First-principles data

Within PBE0-D3(BJ)/SMD//B3LYP-D4 with no outer waters and a literature proton hydration energy, aqueous [WO2Cl(OH)2(H2O)]⁻ + e⁻ = [WOCl(OH)4]²⁻ (remark: the same calculation in ωB97M-V/SMD missed its lab check; the method's mean absolute error on like measurements is 0.38 V) is found to have a standard redox potential (vs. SHE) of -1.39 V.